First-principles data

rhombohedral C3 N1 Zr4 (space group No. 166) | DFT-r2SCAN | formation enthalpy: -1.28 eV atom⁻¹
trigonal Al1 Ba2 Cr2 F11 (space group No. 145) | r2SCAN+U | formation enthalpy: -3.59 eV atom⁻¹